Calculated properties

Q: What does LAK give for tetragonal MnNi2Al3 (space group P4/mmm, No. 123)?
A: The net magnetic moment μ is 0.0 Bohr magnetons per atom.

Q: What does SevenNet-0 (machine-learned potential) give for orthorhombic KNaBi2Ti4O12 (space group Amm2, No. 38)?
A: The E_f is -2.5 eV/atom.